We ran PBEsol ΔSCF on r2SCAN+rVV10 geometries on a surface N atom (bonded to H and 2 Si; 0.3 Å below the adsorbate-free surface's top heavy atom) beside reacted hexafluoroacetylacetone (enol) (split into C5HF6O2 (on N and Si) and H (on N)) on clean β-Si₃N₄(0001) slab (at a coverage of 0.67/nm²) (remark: its lab check passed, but had no case like this; the surface is metastable, as it has a lower form; other products may be lower) and found that its BE(N 1s) relative to E_vac of the surface prior to adsorption (single-line experimental calibration) is 403.33 eV and its N 1s binding energy shift relative to the substrate peak is 0.52 eV.
When an N atom (bonded to 6 Ti at 2.07 to 2.12 Å; 3.0 Å from the defect's centre; 2.1 Å into the electrode from the electrode's outer plane against the amorphous HfO2) at an N vacancy (4.2 Å into the electrode from the electrode's outer plane against the amorphous HfO2) in a stack of a-HfO₂/a-SiO₂ MIM structure (TiN(001) electrodes, added O dose of 1.7 × 10¹⁴ atoms/cm²) is calculated with r2SCAN ΔSCF (remark: atoms' shifts narrowly missed their lab check; one small model of the interface; the stack has a lower, rebuilt form), the N 1s core-electron binding energy (CEBE) from the Fermi level, with one-line calibration to experiment is 397.33 eV and the N 1s core-level shift relative to the mean binding energy inside the defect-free electrode is 0.15 eV.
When an N atom (bonded to H and 2 C, and to Ti of the surface) of intact adsorbed HNEtMe on TiN(100) (clean surface) (at a coverage of 0.86/nm²) is calculated with PBEsol ΔSCF on r2SCAN+rVV10 geometries (remark: its lab check passed, but had no case like this; the hole is probably overscreened in this small cell), the N 1s core-level binding energy (CLBE, Fermi-level reference, aligned to one measured peak) is 400.92 eV and the N 1s binding energy shift relative to the substrate peak is 3.49 eV.
We ran r2SCAN ΔSCF on r2SCAN+rVV10 geometries on an N atom (in C8H24N4Ta; bonded to 2 C and Ta; N-C 1.46 Å, N-Ta 1.99 Å) of the adsorbed product of the step Ta(NMe2)5 → Ta(NMe2)4* + NMe2* on bare monoclinic HfO2(-111) (coverage 0.76 per nm²) (remark: its lab check passed, but had no case like this; the product may have lower forms) and found that its BE(N 1s) relative to E_vac of the surface prior to adsorption (single-line experimental calibration) is 403.80 eV.
When an added N atom (bonded to 6 Ti at 2.00 to 2.08 Å; 2.1 Å into the electrode from the electrode's outer plane) at N on C's site (2.1 Å into the electrode from the electrode's outer plane) in a stack of monoclinic HfO2(001) between Ti3AlC(001) electrodes is calculated with LAK ΔSCF on r2SCAN geometries (remark: atoms' shifts narrowly missed their lab check; one small model of the interface; the stack's own moments are left out), the N 1s core-electron binding energy (CEBE) from the Fermi level, with one-line calibration to experiment is 397.16 eV.
We ran HSE06 ΔSCF on r2SCAN+rVV10 geometries on an N atom (in C6H18N3Zr; bonded to 2 C and Zr; one of 3 alike) of the adsorbed product of the step Ge-H* + Zr(NMe2)4 → Ge-Zr(NMe2)3* + HNMe2 on Ge(100)-(2×1), with one H on each dimer atom (coverage 0.78 per nm²) (remark: its lab check passed, but had no case like this; the product may have lower forms) and found that its BE(N 1s) relative to E_vac of the surface prior to adsorption (single-line experimental calibration) is 402.93 eV.
We ran r2SCAN ΔSCF on r2SCAN+rVV10 geometries on an N atom (bonded to 2 C and Hf, and to Si of the surface) of intact adsorbed Hf(NEtMe)4 on SiO₂(101) (α-cristobalite, 4.9 F nm⁻²) (at a coverage of 0.61/nm²) (remark: its lab check passed, but had no case like this) and found that its BE(N 1s) relative to E_vac of the surface prior to adsorption (single-line experimental calibration) is 405.00 eV.
We ran r2SCAN ΔSCF on r2SCAN+rVV10 geometries on an N atom (in C6H18N3Sn; bonded to 2 C and Sn; one of 2 alike) of the adsorbed product of the step N-H* + Sn(NMe2)4 → N-Sn(NMe2)3* + HNMe2 on AlN(101̄0) surface with every topmost Al capped by one NH₂ and every topmost N by one H (at a coverage of 1.08/nm²) (remark: its lab check passed, but had no case like this; the product may have lower forms) and found that its BE(N 1s) relative to E_vac of the surface prior to adsorption (single-line experimental calibration) is 401.33 eV, its N 1s binding energy shift relative to the substrate peak is 0.46 eV, its N 1s core-level shift excluding final-state screening, relative to the same line of the substrate is -0.04 eV and its screening component of the substrate-referenced nitrogen 1s binding-energy shift is 0.50 eV.
We ran r2SCAN ΔSCF on r2SCAN+rVV10 geometries on a surface N atom (bonded to 4 Ta, and to Al of the adsorbate; 0.2 Å above the adsorbate-free surface's top heavy atom) beside intact adsorbed AlMe2Cl on bare, distorted (100) surface of cubic TaN (at a coverage of 0.65/nm²) (remark: its lab check passed, but had no case like this; the thin slab distorts; the surface is metastable, as it has a lower form; the slab is probably too thin, so it may be 0.4 eV off) and found that its N 1s core-level binding energy (CLBE, Fermi-level reference, aligned to one measured peak) is 397.78 eV, its N 1s binding energy shift relative to the substrate peak is -0.65 eV, its N 1s core-level shift excluding final-state screening, relative to the same line of the substrate is -0.86 eV and its screening component of the substrate-referenced nitrogen 1s binding-energy shift is 0.21 eV.
When an N atom (bonded to 2 C and Si, and to Pt of the surface; one of 2 alike) of intact adsorbed SiMe2(NMe2)2 on clean Pt(111) surface (at a coverage of 0.94/nm²) is calculated with PBEsol ΔSCF on r2SCAN+rVV10 geometries (remark: its lab check passed, but had no case like this), the N 1s core-level binding energy (CLBE, Fermi-level reference, aligned to one measured peak) is 399.46 eV.
We ran r2SCAN ΔSCF on an added N atom (bonded to 3 Hf at 2.09 to 2.14 Å and 1 Ti at 2.11 Å; 2.2 Å into the amorphous HfO2 from the electrode's outer plane) at interstitial N (2.2 Å into the amorphous HfO2 from the electrode's outer plane) in a stack of amorphous HfO₂ sandwiched between TiN(001) electrodes (remark: atoms' shifts narrowly missed their lab check; one small model of the interface; the stack has a lower, rebuilt form; includes a wider rearrangement of the stack) and found that its N 1s core-electron binding energy (CEBE) from the Fermi level, with one-line calibration to experiment is 396.40 eV and its N 1s core-level shift relative to the mean binding energy inside the defect-free electrode is -0.73 eV.
When an N atom (in C6H18N3Zr; bonded to 2 C and Zr) of the adsorbed product of the step Zr(NMe2)4 → Zr(NMe2)3* + NMe2* on bare wurtzite ZnO(10-10) (coverage 0.75 per nm²) is calculated with r2SCAN ΔSCF on r2SCAN+rVV10 geometries (remark: its lab check passed, but had no case like this; the product may have lower forms), the BE(N 1s) relative to E_vac of the surface prior to adsorption (single-line experimental calibration) is 403.22 eV.
We ran PBEsol ΔSCF on r2SCAN+rVV10 geometries on an N atom (bonded to N and O) of intact adsorbed N2O on pristine (101) facet of anatase TiO₂ (at a coverage of 0.86/nm²) (remark: less sure, as electrons probably drifted into a level that the hole pulls down) and found that its BE(N 1s) relative to E_vac of the surface prior to adsorption (single-line experimental calibration) is 410.96 eV.
When an N atom (in a molecule with no bond to the surface; bonded to H and 2 Si) of intact adsorbed SiMe3(NHSiMe3) on MgO(100) (clean surface) (at a coverage of 0.71/nm²) is calculated with r2SCAN ΔSCF on r2SCAN+rVV10 geometries (remark: its lab check passed, but had no case like this), the BE(N 1s) relative to E_vac of the surface prior to adsorption (single-line experimental calibration) is 402.70 eV.
When an N atom (in C6H18N3Ti; bonded to 2 C and Ti; one of 3 alike) of the adsorbed product of the step O-H* + Ti(NMe2)4 → O-Ti(NMe2)3* + HNMe2 on 4H-SiC(0001) surface with one OH bonded to each topmost Si atom (at a coverage of 1.02/nm²) is calculated with HSE06 ΔSCF on r2SCAN+rVV10 geometries (remark: its lab check passed, but had no case like this; an idealized termination; the product may have lower forms), the BE(N 1s) relative to E_vac of the surface prior to adsorption (single-line experimental calibration) is 402.86 eV.
We ran PBEsol ΔSCF on r2SCAN+rVV10 geometries on an N atom (bonded to 2 C and In; accepting an H bond from O) of intact adsorbed In(NMe2)3 on amorphous InGaZnO₄ with 6.9 OH groups/nm² (at a coverage of 0.86/nm²) (remark: its lab check passed, but had no case like this; one small patch, and a learned potential made the glass; the surface is metastable, as it has a lower form) and found that its BE(N 1s) relative to E_vac of the surface prior to adsorption (single-line experimental calibration) is 403.61 eV.